We ran DFT-r2SCAN on CaMg2Au (Cmcm, No. 63) and found that its vibrational free energy at 50 K is 28 meV atom⁻¹, its vibrational free energy at 100 K is 23 meV atom⁻¹, its vibrational free energy at 200 K is 2 meV atom⁻¹, its vibrational free energy at 298 K is -31 meV atom⁻¹, its vibrational free energy at 600 K is -174 meV atom⁻¹ and its vibrational free energy at 1000 K is -423 meV atom⁻¹.
We ran DFT-HSE06 on electrons in RbNdTe2 (R-3m) and found that its Seebeck coefficient α for a doping density of 1e+18/cm³ at 600 K is -617 μV/K, its Seebeck coefficient α for a doping density of 1e+19/cm³ at 600 K is -420 μV/K, its Seebeck coefficient α for a doping density of 1e+20/cm³ at 600 K is -229 μV/K and its Seebeck coefficient α for a doping density of 1e+21/cm³ at 600 K is -82 μV/K.
When KCaMnCl5 (C2/c, No. 15) is calculated with r²SCAN+U+rVV10, the enthalpy of formation is -2.2 eV/atom.
We ran r²SCAN+rVV10 on TaOF3 (Cmcm, No. 63) and found that its F a-axis RMS displacement at 298 K is 0.121 Å, its √⟨u_b²⟩ of F at 298 K is 0.117 Å and its 298 K rms displacement ⟨u_c²⟩^(1/2) of fluorine atoms is 0.124 Å.